Computed values

monoclinic La₃PuO₆Cl₃ in P2₁, no. 4 by r²SCAN+U => site-resolved magnetic moment (Pu) 2.19 Bohr magnetons
triclinic C₁₁H₁₉NO₄ in P1, no. 1 by r²SCAN+rVV10 => N 2p orbital occupancy per atom 3.5, occupied N 2p band centre relative to the VBM -4.38 eV
triclinic C₈H₁₁NO₇ in P1̄, no. 2 by r²SCAN+rVV10 => volume 8 A^3/atom
orthorhombic CaLa₂Se₄ in Cmcm, no. 63 by r²SCAN+rVV10 => mean Bader charge on calcium atoms 1.55 e, mean Bader charge on lanthanum atoms 1.85 e, mean Bader charge on selenium atoms -1.31 e
tetragonal YVPd₆ in P4/mmm, no. 123 by DFT-r2SCAN => mean Bader charge on yttrium atoms 1.72 e, mean Bader charge on vanadium atoms 1.28 e, mean Bader charge on palladium atoms -0.50 e
monoclinic TiPd₈In₂ in C2/m, no. 12 by DFT-r2SCAN => average Bader volume of Ti 9.8 Å^3, average Bader volume of Pd 16.7 Å^3, average Bader volume of In 15.1 Å^3
orthorhombic langbeinite-type thallium cadmium sulfate by DFT-HSE06 => theoretical min. direct gap 6.02 eV, theoretical band gap in the presence of spin-orbit coupling 5.80 eV, theoretical spin-orbit-corrected direct band-gap energy 5.89 eV
tetragonal CrMn₂Pt in I4/mmm, no. 139 by DFT-r2SCAN => absolute local spin moment on Cr including SOC 3.34 Bohr magnetons, absolute local spin moment on Mn including SOC 3.87 Bohr magnetons, absolute local spin moment on Pt including SOC 0.26 Bohr magnetons, net spin moment μS from a spin-orbit calculation 4.45 μB per formula unit
Fe3Rh12Cu in P4/mmm by DFT-r2SCAN => minimum iron–rhodium bond distance d_min 2.64 Å, first-neighbor distance r(Rh–Rh) 2.66 Å, minimum rhodium–copper bond distance d_min 2.67 Å
tetragonal V₂FeRh in P4/mmm, no. 123 by DFT-r2SCAN => interband contribution to ε2 at 3 eV 20, interband contribution to ε2 at 5 eV 10
BaMn2TiSi2O10 in P21/m by r²SCAN+U => Ba 5p orbital occupancy per atom 5.9, occupied Ba 5p band centre relative to the VBM -11.03 eV, Mn 3d orbital occupancy per atom 4.9, occupied Mn 3d band centre relative to the VBM -3.49 eV, Ti 3d orbital occupancy per atom 2.0, occupied Ti 3d band centre relative to the VBM -3.36 eV
δ-yttrium sulfide by DFT-r2SCAN => bulk modulus 71 GPa
orthorhombic GeS₂F₁₂ in Pnnm, no. 58 by r²SCAN+rVV10 => electron m* (∥ c) 2.0 mₑ, effective electron mass in the b direction 2.4 mₑ, me*[100] 40 mₑ
hexagonal BaMg₆Sn₄ in P6̄m2, no. 187 by DFT-r2SCAN => volume 26 A^3/atom
Nb14RhPt in Cmmm by DFT-r2SCAN => worst-axis resistivity scaling figure of merit ρ0 × λ 12.3 ×10⁻¹⁶ Ω m²
monoclinic Ca₂Ag₂F₇ in C2/m, no. 12 by DFT-HSE06 => theoretical min. direct gap 1.44 eV